Calculated properties

According to optB88-vdW//rev-vdW-DF2, the reaction N2H4* → 2 NH2* on Ir(111) precovered with 2.9 CH2CHCH2 per nm² (1.03 nm² cell) (remark: the same calculation in rev-vdW-DF2 missed its lab check on clean surfaces' barriers; the layer rearranges into a higher form than its reference, and a lower one may exist) has an activation barrier from the adsorbed reactant of 0.24 eV, a reverse activation barrier from the separately adsorbed products of 1.49 eV and an energy of the transition state less that on the clean surface, both relative to the gas of 0.63 eV.
According to optB88-vdW//rev-vdW-DF2, the reaction AlH3(N(CH3)3)* → AlH3* + N(CH3)3* on Ru(0001) precovered with 2.5 acac per nm² (1.59 nm² cell, acac: acetylacetonate) (remark: the same calculation in rev-vdW-DF2 missed its lab check on clean surfaces' barriers; the barrier may be too high, as the path starts above the reactants' lowest state; only an estimate, as no saddle converged) has an activation barrier from the adsorbed reactant of 1.81 eV and an energy of the transition state relative to the gas-phase reactant of -1.48 eV.
At the r2SCAN+rVV10//rev-vdW-DF2 level, HCOOH* → COOH* + H* on Mo(110) already carrying 1.8 × 10¹⁴ CH₂CHCHCH₂/cm² (in-plane cell area 1.12 nm²) (remark: the same calculation in rev-vdW-DF2 missed its lab check on clean surfaces' barriers; the layer has a lower arrangement that the search missed; the barrier may be too high, as the path starts above the reactants' lowest state) shows an activation barrier from the adsorbed reactant of 0.30 eV, a reverse activation barrier from the separately adsorbed products of 1.10 eV and an energy of the transition state less that on the clean surface, both relative to the gas of -0.04 eV.
At the optB88-vdW//rev-vdW-DF2 level, the reaction CH3OH* → CH3* + OH* on Rh(111) precovered with 1.3 hfac per nm² (1.57 nm² cell, hfac: hexafluoroacetylacetonate) (remark: the same calculation in rev-vdW-DF2 missed its lab check on clean surfaces' barriers; the barrier may be too high, as the path starts above the reactants' lowest state) shows an activation barrier from the adsorbed reactant of 2.16 eV, a reverse activation barrier from the separately adsorbed products of 2.03 eV and an energy of the transition state relative to the gas-phase reactant of 0.93 eV.
According to optB88-vdW//rev-vdW-DF2, Zr(CH₃)Cl₃* → ZrCl₃* + CH₃* on D0₂₃ ZrAl₃(110) (Al-terminated) (remark: the same calculation in rev-vdW-DF2 missed its lab check; the saddle has no imaginary mode on a rigid slab) has an activation barrier from the adsorbed reactant of 0.69 eV.
According to rev-vdW-DF2, the reaction Ru(C6H6)(chd)* → Ru(cyclo[CH2CHCHCHCHCH])(C6H6)* + H* on Al-terminated RuAl(100) precovered with 14.9 Al per nm² (1.61 nm² cell, chd: 1,3-cyclohexadiene) (remark: this method missed its lab check on clean surfaces' barriers; the barrier may be too high, as the path starts above the reactants' lowest state; the layer is metastable; the barrier may be too low, as DFT didn't follow the whole path) has an activation barrier from the adsorbed reactant of 0.81 eV, an energy of the transition state relative to the gas-phase reactant of -0.01 eV and an energy of the transition state less that on the clean surface, both relative to the gas of -0.14 eV.
At the RPBE//rev-vdW-DF2 level, SiH₂F* → SiH₂* + F* on the Ni/Si-terminated NiSi(010) surface (lattice parameters b < a < c) (remark: a bond is so stretched that an adsorbate may be little more than its pieces) shows an activation barrier from the adsorbed reactant of 0.37 eV.
According to optB88-vdW//rev-vdW-DF2, the dissociation step *HCOOH → *HCO + *OH on the (111) facet of Pt (remark: the same calculation in rev-vdW-DF2 missed its lab check) has an activation barrier from the adsorbed reactant of 0.84 eV and an energy of the transition state relative to the gas-phase reactant of 0.20 eV.
According to r2SCAN+rVV10//rev-vdW-DF2, Si₃H₈(ads) → SiH₃SiHSiH₃(ads) + H(ads) over Cp-precovered (1.9 per nm²) Co/Si-terminated CoSi(100) (in-plane cell area 1.56 nm²) (remark: the same calculation in rev-vdW-DF2 missed its lab check on clean surfaces' barriers; an adsorbate has partly split; an adsorbed state may be short-lived; it may split as it lands; the slab's lower magnetic state isn't used) has an activation barrier from the adsorbed reactant of 0.38 eV.
According to optB88-vdW//rev-vdW-DF2, the reaction Al(N(CH3)2)I* → Al(N(CH3)2)* + I* on Al/Cu-terminated η2-CuAl(001) (axes b < c < a) (remark: the same calculation in rev-vdW-DF2 missed its lab check) has an activation barrier from the adsorbed reactant of 0.41 eV.
At the optB88-vdW//rev-vdW-DF2 level, the reaction Cu(iPr-amd)* → Cu* + iPr-amd* on Al-terminated θ-CuAl2(001) precovered with 1.1 iPr-amd per nm² (1.83 nm² cell, iPr-amd: N,N'-diisopropylacetamidinate) (remark: the same calculation in rev-vdW-DF2 missed its lab check on clean surfaces' barriers; the barrier may be too high, as the path starts above the reactants' lowest state; the saddle has no imaginary mode on a rigid slab; the surface itself rearranges; the layer rearranges into a higher form than its reference, and a lower one may exist) shows an activation barrier from the adsorbed reactant of 1.01 eV, an energy of the transition state relative to the gas-phase reactant of -3.66 eV and an energy of the transition state less that on the clean surface, both relative to the gas of 0.20 eV.
According to RPBE//rev-vdW-DF2, the reaction SiHCH3* → SiCH3* + H* on Sc/Si-terminated ScSi(010) (axes c < a < b) has an activation barrier from the adsorbed reactant of 0.54 eV.